First-principles data

| formula | symmetry | system | method | remark | result |
|---|---|---|---|---|---|
| WC-type zirconium monotelluride | - | Ta incorporated on the Zr sublattice (Ta_Zr), 1 of 18 replaced | SG4 | doubtful: it includes the strain energy of another functional's geometry | ΔE_sub 2.23 eV |
| RuPt | P4/mmm, #123 | neutral interstitial O (O_i), 32-atom supercell, Pt-rich conditions | r²SCAN | - | formation enthalpy 1.86 eV |
| RbSb | P21/c | Bi substituting for Sb (8-fold site), 1 in 16 | r²SCAN | - | ΔE_sub 0.21 eV |
| Sc3In2Te6 | C2/m | (110) surface, 17.8 Å film | GGA-PBEsol | - | vacuum work function 4.75 eV |
| Mg4Cu2Zn | R-3m, #166 | - | HSEsol | - | calculated band gap 0.00 eV |
| La2TeH4 | R-3m | neutral Te vacancy, 49-atom cell, from the pure elements | HSE06 | doubtful: it includes the strain energy of another functional's geometry | formation enthalpy 3.94 eV |
| Sc4AgZn5 (110) | P4/mmm, #123 | 9.3 Å thick layer | MACE-MPA-0 (machine-learned potential) | - | surface energy σ 1.15 J/m2 |
| Ca2Ni4InSb3 | P-4m2, #115 | neutral Ca monovacancy (V_Ca), 30-atom simulation cell, with respect to the elemental phases | r²SCAN | - | formation enthalpy 3.28 eV |
| Ge5Si (100) | P21/m, #11 | 13.8-Å-thick slab passivated with hydrogen | r2SCAN+SOC | - | electron affinity 3.52 eV |
| Co3Si | Cmcm | (010) surface, 7.3 Å film | r²SCAN | doubtful: it includes the strain energy of another functional's geometry | surface energy σ 2.35 J/m2 |
| Ca2PbSnO6 | - | thin (010)-oriented layer, slab thickness of about 12 Å, indexed in the ordered cell, O atoms nearest the surface replaced with Se | HSE12 | - | calculated min. direct gap 2.072 eV |
| ScSnO2 (11-20) | R-3m, #166 | 8.0 Å thick layer | HSE06 | - | calculated band gap 0.00 eV |